Computed values

TlPaO3 (Pm-3m); DFT (r2SCAN); density: 9.57 g/cc; E_hull (compound itself excluded from the hull): -44 meV/atom; atomisation energy per atom: 6.34 eV per atom
rhombohedral VSiO3 (R-3), temperature: 300; r2SCAN+U; four-phonon scattering fraction for heat-carrying modes at 300 K from the Boltzmann transport equation with r2SCAN+U: 1.5 %; phonon mean free path at 50% cumulative lattice thermal conductivity at 300 K (BTE, r2SCAN+U): 78.3 nm
γ-TaON(110) surface; DFT (r2SCAN); E_surf: 1.00 J/m2
GaSO3Cl2F (P-1); r2SCAN+rVV10; atomic volume: 18.7 Å³ per atom
orthorhombic MoNCl (Pmmn); DFT (r2SCAN); density: 4.65 g/cc; E_hull (compound itself excluded from the hull): 114 meV/atom; atomisation energy per atom: 4.62 eV per atom; density of states at the Fermi energy: 0.22 per eV per atom
Sc3B4Se (P-6m2), spin-orbit: if heavy; phonons alone in r2SCAN, at 300 K; phonon-limited electrical resistivity at 300 K (r2SCAN, including any spin-orbit correction): 17.85 micro-ohm cm; conduction-electron mean free path at 300 K calculated with r2SCAN plus any correction for spin-orbit interaction: 9.2 nm
rhombohedral BiAlO3 (R3c); DFT (r2SCAN); static k value: 52.0 [lab value: static permittivity 94.2 (rhombohedral, ceramic, 298 K)]
erbium aluminum garnet (Er3Al5O12); PBE0; E_f: -3.46 eV per atom
orthorhombic SnVF8 (Pmna); r2SCAN+U+rVV10; magnetic moment per atom: 0.00 μB per atom
tetragonal Nb2Si3Sb (P4mm); DFT-PBEsol; magnetic moment per atom: 0.00 μB per atom
orthorhombic Sb2Se3 (Pnma); HSE06+D3; E_f: -0.28 eV per atom [lab value: formation enthalpy -127 kJ/mol (orthorhombic)]
Ca2Pt3O8 (R-3m); DFT (r2SCAN); computed band gap: 1.44 eV